Calculated properties

r2SCAN run on D03 FeCo₃, (110) surface, outermost layer FeCo₃, subsurface FeCo₃ finished: half the trace of the surface stress tensor (tensile positive) = 2.5 N/m
r2SCAN run on silver vanadium phosphorus oxide (Ag₂VO₂(PO₄)) [C2/m], (201) surface, outermost layer 2 Ag, subsurface O finished: half the trace of the surface stress tensor (tensile positive) = 0.4 N/m
r2SCAN+rVV10 run on ordered Sr₀.₂Ca₀.₈Se [C2/m], (101) surface, outermost layer SrCa₄Se₅, subsurface SrCa₄Se₅ finished: half the trace of the surface stress tensor (tensile positive) = 0.9 N/m
r2SCAN run on perovskite-type CeRh₃B, (110) surface, outermost layer a half-occupied layer of Rh, subsurface CeRhB finished: half the trace of the surface stress tensor (tensile positive) = 1.8 N/m
r2SCAN run on SrCaSiO4 [P21/m], (10-1) surface, ending in Ca over O finished: half the trace of the surface stress tensor (tensile positive) = 0.8 N/m
r2SCAN run on UTeS [Pnma], (100) surface, ending in U over S finished: half the trace of the surface stress tensor (tensile positive) = -0.2 N/m
r2SCAN run on Cr3Si-type Nb₃Rh, (110) surface, outermost layer a half-occupied layer of Nb, subsurface Nb and Rh finished: half the trace of the surface stress tensor (tensile positive) = 2.1 N/m
r2SCAN run on Sr₃Ag₄In₄ [Immm], (100) surface, outermost layer Sr₃Ag₄In₄, subsurface Sr₃Ag₄In₄ finished: half the trace of the surface stress tensor (tensile positive) = 0.5 N/m
r2SCAN run on Bi₂PdO₄ [P4/ncc], (111) surface, outermost layer a half-occupied layer of Bi, subsurface O, O, BiPdO, O, a half-occupied layer of Bi and O finished: half the trace of the surface stress tensor (tensile positive) = 0.8 N/m
r2SCAN run on Ni₅Pt₃ [Cmmm], (110) surface, outermost layer a half-occupied layer of Ni, subsurface NiPt finished: half the trace of the surface stress tensor (tensile positive) = 1.7 N/m
r2SCAN+U run on ZnV3O8 [Iba2], (110) surface, ending in O over O and 2 O finished: half the trace of the surface stress tensor (tensile positive) = 3.6 N/m
r2SCAN run on ScAg₄ [I4/m], (121) surface, outermost layer ScAg₄, subsurface ScAg₄ finished: half the trace of the surface stress tensor (tensile positive) = 1.2 N/m
r2SCAN run on α-tantalum, (211) surface, outermost layer a half-occupied layer of Ta, subsurface Ta finished: half the trace of the surface stress tensor (tensile positive) = 2.6 N/m
r2SCAN run on NiIr [I4₁/amd], (101) surface, outermost layer Ni, subsurface Ir finished: half the trace of the surface stress tensor (tensile positive) = 1.9 N/m
r2SCAN run on Sc3Ru2Sn [P4/mmm], (101) surface, ending in Ru over Sc finished: half the trace of the surface stress tensor (tensile positive) = 1.5 N/m
r2SCAN run on Co₂Pt₃ [I4/mmm], (001) surface, outermost layer Pt, subsurface Co finished: half the trace of the surface stress tensor (tensile positive) = 1.7 N/m